Simulation summary

According to ωB97M-V/SMD//B3LYP-D4, the intermediate in the aqueous oxidation of the Ge-Si bond of GeH2-Si on an edge of a ten-atom cage cut from silicon and capped with H, as on a (100) face, with Si elsewhere (a cluster model of SiGe) by H2O2 (3 further explicit waters, etchant at 1 mol/L, multistep oxidation; at this point: with the bond whole) has a WBI of the Ge–Si bond to the leaving group of 0.69, an intrinsic atomic orbital partial charge on the central germanium atom of -0.12 e and a partial charge on the leaving silicon from intrinsic atomic orbital analysis of 0.39 e.
At the ωB97M-V/SMD//B3LYP-D4 level, the transition state in the aqueous cleavage of the Ge-Si bond of GeH(SiH3)2-SiH3 (a cluster model of SiGe) by water (helped by H3PO4) (3 further explicit waters, etchant at 1 mol/L, direct path with no adduct; at this point: Ge-O forms, Ge-Si breaks and 2 H transfers) shows a WBI of the Ge–Si bond to the leaving group of 0.14, an intrinsic atomic orbital partial charge on the central germanium atom of 0.37 e, a partial charge on the leaving silicon from intrinsic atomic orbital analysis of -0.04 e and a Wiberg bond index (WBI) for the incipient Ge–O bond of 0.50.
According to ωB97M-V/SMD//B3LYP-D4, the transition state in the aqueous oxidation of the Ge-Si bond of GeH2(SiH3)-SiH3 (a cluster model of SiGe) by H2O2 with H3O⁺ (3 further explicit waters, etchant at 1 mol/L, its parts already together, one-step oxidation; at this point: Ge-O forms, Si-O forms, Ge-Si breaks, O-O breaks and 2 H transfers) has a WBI of the Ge–Si bond to the leaving group of 0.81, an intrinsic atomic orbital partial charge on the central germanium atom of 0.02 e and a Wiberg bond index (WBI) for the incipient Ge–O bond of 0.12.